## polar Pca2₁ phase of ZrO2 with 12.5 cat.% Gd and 12.5 cat.% Ta, fully relaxed Zr24Gd4Ta4O64 supercell, one special quasi-random structure
r2SCAN+rVV10 results
remark: not checked against measurements; uncertain, as one strain is very soft
Hill-averaged bulk modulus: 189 GPa
isotropic aggregate shear modulus, (G_V + G_R)/2: 99 GPa

## Al-Ta co-doped m-HfO2 (P21/c), 3.12 cat% Al and 3.12 cat% Ta, fully relaxed Hf30AlTaO64 supercell, one special quasi-random structure
r2SCAN+rVV10 results
remark: not checked against measurements
Hill-averaged bulk modulus: 197 GPa
isotropic aggregate shear modulus, (G_V + G_R)/2: 102 GPa

## polar orthorhombic (Pca21) ZrO2 with 12.5% Ge on the cation sites, the dopants clustered on neighbouring sites, no external stress, supercell composition Zr28Ge4O64
HSE06 results
remark: not checked against measurements; uncertain, as one strain is very soft
Hill-averaged bulk modulus: 175 GPa
isotropic aggregate shear modulus, (G_V + G_R)/2: 80 GPa

## polar o-phase ZrO2 with Si replacing 12.5% of the cations plane by plane, in adjacent cation planes normal to its a axis, no external stress, supercell composition Zr28Si4O64
LDA results
remark: not checked against measurements
Hill-averaged bulk modulus: 221 GPa
isotropic aggregate shear modulus, (G_V + G_R)/2: 92 GPa

## Gd,Ti-codoped polar orthorhombic (Pca2_1) HfO2 with Gd on 12.5% and Ti on 6.25% of the cation sites and compensating vacancies on 3.12% of the O sites, fully relaxed Hf26Gd4Ti2O62 supercell, one special quasi-random structure
HSE06 results
remark: not checked against measurements; the polar phase is strongly distorted
Hill-averaged bulk modulus: 208 GPa
isotropic aggregate shear modulus, (G_V + G_R)/2: 95 GPa

## Y/H co-substituted polar orthorhombic Hf0.5Zr0.5O2, Y at 3.12% of the cation sublattice and H at 1.56% of the anion sublattice, fully relaxed Zr16Hf15YO63H supercell, one special quasi-random structure
r2SCAN results
remark: not checked against measurements
Hill-averaged bulk modulus: 211 GPa
isotropic aggregate shear modulus, (G_V + G_R)/2: 109 GPa

## polar orthorhombic (Pca21) Hf0.5Zr0.5O2 with Ni on 9.38% of the cation sites and compensating vacancies on 4.69% of the O sites, fully relaxed Zr15Hf14Ni3O61 supercell, one special quasi-random structure
PBEsol results
remark: not checked against measurements; the gap is narrow, which makes responses unsure
Hill-averaged bulk modulus: 187 GPa
isotropic aggregate shear modulus, (G_V + G_R)/2: 80 GPa

## polar orthorhombic (Pca21) HfO2 with Y on 3.12% of the cation sites and Ta on 3.12% of the cation sites, stress-free, one quasi-random Hf30YTaO64 cell
r2SCAN+rVV10 results
remark: not checked against measurements
Hill-averaged bulk modulus: 225 GPa
isotropic aggregate shear modulus, (G_V + G_R)/2: 119 GPa

## polar orthorhombic (Pca21) ZrO2 with Dy on 6.25% of the cation sites and compensating vacancies on 1.56% of the O sites, stress-free, one quasi-random Zr30Dy2O63 cell
r2SCAN results
remark: not checked against measurements
Hill-averaged bulk modulus: 200 GPa
isotropic aggregate shear modulus, (G_V + G_R)/2: 97 GPa

## polar orthorhombic (Pca21) Hf0.5Zr0.5O2 with Pb on 6.25% of the cation sites and compensating vacancies on 3.12% of the O sites, fully relaxed Hf15Zr15Pb2O62 supercell, one special quasi-random structure
LDA results
remark: not checked against measurements
Hill-averaged bulk modulus: 197 GPa
isotropic aggregate shear modulus, (G_V + G_R)/2: 101 GPa

## monoclinic (P21/c) ZrO2 with Mn on 3.12% of the cation sites and compensating vacancies on 1.56% of the O sites, stress-free, one quasi-random Zr31MnO63 cell
r2SCAN+rVV10 results
remark: not checked against measurements
Hill-averaged bulk modulus: 183 GPa
isotropic aggregate shear modulus, (G_V + G_R)/2: 89 GPa

## P42/nmc tetragonal Hf0.5Zr0.5O2:(La,F), La on 6.25% of cation sites, F on 3.12% of anion sites, fully relaxed Hf15Zr15La2O62F2 supercell, one special quasi-random structure
r2SCAN+rVV10 results
remark: not checked against measurements
Hill-averaged bulk modulus: 189 GPa
isotropic aggregate shear modulus, (G_V + G_R)/2: 56 GPa

## P21/c Hf0.5Zr0.5O2 co-doped with 3.12% La and 3.12% Sc on the cation sublattice, charge-compensated by vacancies on 1.56% of O sites, fully relaxed Hf15Zr15LaScO63 supercell, one special quasi-random structure
r2SCAN+rVV10 results
remark: not checked against measurements
Hill-averaged bulk modulus: 173 GPa
isotropic aggregate shear modulus, (G_V + G_R)/2: 93 GPa

## polar Pca2₁ phase of HfO2 with 6.25 cat.% Mg and 12.5 cat.% Ta, fully relaxed Hf26Ta4Mg2O64 supercell, one special quasi-random structure
HSE06 results
remark: not checked against measurements
Hill-averaged bulk modulus: 195 GPa
isotropic aggregate shear modulus, (G_V + G_R)/2: 109 GPa

## La,Al-codoped polar orthorhombic (Pca2_1) ZrO2 with La on 6.25% and Al on 6.25% of the cation sites and compensating vacancies on 3.12% of the O sites, fully relaxed Zr28La2Al2O62 supercell, one special quasi-random structure
HSE06 results
remark: not checked against measurements; the polar phase is strongly distorted
Hill-averaged bulk modulus: 175 GPa
isotropic aggregate shear modulus, (G_V + G_R)/2: 73 GPa

## tetragonal P42/nmc ZrO2 with In substituting 6.25% of the cation sites and charge-compensating vacancies on 1.56% of the O sites, fully relaxed Zr30In2O63 supercell, one special quasi-random structure
r2SCAN+rVV10 results
remark: not checked against measurements
Hill-averaged bulk modulus: 188 GPa
isotropic aggregate shear modulus, (G_V + G_R)/2: 72 GPa

## polar orthorhombic (Pca21) Hf0.5Zr0.5O2 with Sb on 18.8% of the cation sites and compensating vacancies on 4.69% of the O sites, fully relaxed Hf13Zr13Sb6O61 supercell, one special quasi-random structure
PBEsol results
remark: not checked against measurements; uncertain, as one strain is very soft
Hill-averaged bulk modulus: 161 GPa
isotropic aggregate shear modulus, (G_V + G_R)/2: 79 GPa

## tetragonal P42/nmc ZrO2 with Cd substituting 6.25% of the cation sites and charge-compensating vacancies on 3.12% of the O sites, fully relaxed Zr30Cd2O62 supercell, one special quasi-random structure
r2SCAN+rVV10 results
remark: not checked against measurements
Hill-averaged bulk modulus: 183 GPa
isotropic aggregate shear modulus, (G_V + G_R)/2: 56 GPa

## Y,Ti-codoped polar orthorhombic (Pca2_1) ZrO2 with Y on 6.25% and Ti on 3.12% of the cation sites and compensating vacancies on 1.56% of the O sites, fully relaxed Zr29Y2TiO63 supercell, one special quasi-random structure
LDA results
remark: not checked against measurements; uncertain, as one strain is very soft
Hill-averaged bulk modulus: 222 GPa
isotropic aggregate shear modulus, (G_V + G_R)/2: 99 GPa

## monoclinic (P21/c) Hf0.5Zr0.5O2 with uncompensated vacancies on 3.12% of the O sites, stress-free, one quasi-random Hf16Zr16O62 cell
r2SCAN+rVV10 results
remark: not checked against measurements
Hill-averaged bulk modulus: 169 GPa
isotropic aggregate shear modulus, (G_V + G_R)/2: 96 GPa

## W-substituted orthorhombic Pca2_1 Hf0.5Zr0.5O2 (W on 12.5% of cation sites) compensated by vacancies on 6.25% of cation sites, fully relaxed Zr14Hf12W4O64 supercell, one special quasi-random structure
r2SCAN results
remark: not checked against measurements; the polar phase is strongly distorted; uncertain, as one strain is very soft
Hill-averaged bulk modulus: 133 GPa
isotropic aggregate shear modulus, (G_V + G_R)/2: 60 GPa

## polar orthorhombic (Pca21) ZrO2 with Ca on 3.12% of the cation sites, compensating vacancies on 1.56% of the O sites and uncompensated vacancies on 1.56% of the O sites, stress-free, one quasi-random Zr31CaO62 cell
HSE06 results
remark: not checked against measurements
Hill-averaged bulk modulus: 203 GPa
isotropic aggregate shear modulus, (G_V + G_R)/2: 99 GPa

## tetragonal polymorph of Hf0.5Zr0.5O2 (P42/nmc) with silicon replacing 3.12% of the host cations, fully relaxed Zr16Hf15SiO64 supercell, one special quasi-random structure
r2SCAN+rVV10 results
remark: not checked against measurements
Hill-averaged bulk modulus: 146 GPa
isotropic aggregate shear modulus, (G_V + G_R)/2: 39 GPa

## polar orthorhombic (Pca21) Hf0.75Zr0.25O2 with uncompensated vacancies on 1.56% of the O sites, stress-free, one quasi-random Hf24Zr8O63 cell
HSE06 results
remark: not checked against measurements
Hill-averaged bulk modulus: 215 GPa
isotropic aggregate shear modulus, (G_V + G_R)/2: 115 GPa

## Al,Ti-codoped polar orthorhombic (Pca2_1) HfO2 with Al on 12.5% and Ti on 6.25% of the cation sites and compensating vacancies on 3.12% of the O sites, fully relaxed Hf26Al4Ti2O62 supercell, one special quasi-random structure
LDA results
remark: not checked against measurements; uncertain, as one strain is very soft
Hill-averaged bulk modulus: 183 GPa
isotropic aggregate shear modulus, (G_V + G_R)/2: 82 GPa

## polar orthorhombic (Pca21) Hf0.5Zr0.5O2 with Ti on 18.8% of the cation sites, stress-free, one quasi-random Hf13Zr13Ti6O64 cell
PBEsol results
remark: not checked against measurements; uncertain, as one strain is very soft
Hill-averaged bulk modulus: 151 GPa
isotropic aggregate shear modulus, (G_V + G_R)/2: 93 GPa

## polar o-phase HfO2 with Ce replacing 12.5% of the cations plane by plane, in adjacent cation planes normal to its a axis, no external stress, supercell composition Hf28Ce4O64
HSE06 results
remark: not checked against measurements
Hill-averaged bulk modulus: 210 GPa
isotropic aggregate shear modulus, (G_V + G_R)/2: 108 GPa

## polar orthorhombic (Pca21) ZrO2 with Y on 6.25% of the cation sites and compensating vacancies on 1.56% of the O sites, fully relaxed Zr30Y2O63 supercell, one special quasi-random structure
HSE06 results
remark: not checked against measurements
Hill-averaged bulk modulus: 203 GPa
isotropic aggregate shear modulus, (G_V + G_R)/2: 99 GPa

## tetragonal P42/nmc Hf0.5Zr0.5O2 with Pb substituting 9.38% of the cation sites and charge-compensating vacancies on 4.69% of the O sites, fully relaxed Zr15Hf14Pb3O61 supercell, one special quasi-random structure
r2SCAN+rVV10 results
remark: not checked against measurements; the tetragonal cell is distorted, and is tetragonal only on average
Hill-averaged bulk modulus: 195 GPa
isotropic aggregate shear modulus, (G_V + G_R)/2: 75 GPa

## polar Pca2₁ phase of Hf0.5Zr0.5O2 with 12.5 cat.% In and 12.5 cat.% Ta, fully relaxed Hf12Zr12In4Ta4O64 supercell, one special quasi-random structure
r2SCAN+rVV10 results
remark: not checked against measurements
Hill-averaged bulk modulus: 201 GPa
isotropic aggregate shear modulus, (G_V + G_R)/2: 107 GPa

## polar orthorhombic (Pca21) Hf0.5Zr0.5O2 with Y on 3.12% of the cation sites and Ta on 3.12% of the cation sites, stress-free, one quasi-random Hf15Zr15YTaO64 cell
r2SCAN results
remark: not checked against measurements
Hill-averaged bulk modulus: 208 GPa
isotropic aggregate shear modulus, (G_V + G_R)/2: 110 GPa

## polar orthorhombic (Pca21) HfO2 with Ca on 6.25% of the cation sites and compensating vacancies on 3.12% of the O sites, fully relaxed Hf30Ca2O62 supercell, one special quasi-random structure
r2SCAN results
remark: not checked against measurements
Hill-averaged bulk modulus: 207 GPa
isotropic aggregate shear modulus, (G_V + G_R)/2: 103 GPa